Calculated properties

We ran r²SCAN on Zr at the Σ11 (332)[1-10] symmetric tilt grain boundary in bcc Mo (substituting on the most compressed Mo site, one solute atom per 0.93 nm²) (remark: this method missed its lab check) and found that its solute segregation energy, referenced to a substitutional site in bulk Mo (negative values favour segregation) is 0.18 eV.